With r²SCAN, we obtain for AuTa2Ti (001) (P4/nmm) a work function Φ of 4.49 eV.

With r²SCAN, we obtain for RuYSr2O6 (P21/c) a net spin moment of 0.00 Bohr magnetons per atom.

Calculations on AlMnTa (023) (Cmcm) with r²SCAN yield a surface energy of 2.43 J/m2.

Calculations on RuCo2SmB2 (Cmmm) with r²SCAN yield a volume of 11.8 Å³ per atom.

Calculations on Zr14Mg6Sc10Ba2SiC19 (P-3m1) with r²SCAN yield a density of 4.46 g cm⁻³, an E_compound − E_competing phases of 49 meV/atom, a cohesive energy Ec of 6.16 eV atom⁻¹ and an electronic density of states at the Fermi level N(EF) of 0.28 per eV per atom.

Calculations on ordered In0.5Ga0.5O (R32) with r²SCAN yield a calculated electronic band gap of 1.15 eV.

Calculations on DyNdCs2Se2S2 (Pm) with r2SCAN+rVV10 (remark: 4f moments left out) yield a net spin moment of 0.00 Bohr magnetons per atom.

With r²SCAN, we obtain for CaRb2H4 (I4/mmm) a calculated minimum direct energy gap of 3.78 eV.